Calculated properties

interstitial Cl atom beneath the Rh(110) surface, 1.6 chlorine atoms per nm², in the most stable of the sites lying 2.15 to 4.3 Å under the surface by rev-vdW-DF2 (remark: metastable, as a structure with a displaced host atom lies over 1 eV lower) → vertical offset of Cl above the highest atoms of the clean substrate -3.77 Å, r(Cl–nearest Rh) 2.15 Å, Bader charge of the chlorine atom -0.34 e